Within r2SCAN, Si substituting for P in a sheet of CrPO5 (1 in 4) is found to have a work function of 7.5 eV.